First-principles data

* NaAlSi3O8 (P-1, no. 2): DFT (r2SCAN) rms displacement at 298 K (Na, a) 0.191 Å, rms displacement at 298 K (Na, b) 0.182 Å, rms displacement at 298 K (Na, c) 0.210 Å, rms displacement at 298 K (Al, a) 0.073 Å, rms displacement at 298 K (Al, b) 0.088 Å, rms displacement at 298 K (Al, c) 0.075 Å
* ordered ZrSb0.5P0.5 (P6_3/mmc, no. 194): DFT (r2SCAN) rms displacement at 298 K (Zr, c) 0.063 Å, rms displacement at 298 K (Zr, perpendicular to c) 0.069 Å, rms displacement at 298 K (Sb, c) 0.062 Å, rms displacement at 298 K (Sb, perpendicular to c) 0.071 Å, rms displacement at 298 K (P, c) 0.071 Å, rms displacement at 298 K (P, perpendicular to c) 0.065 Å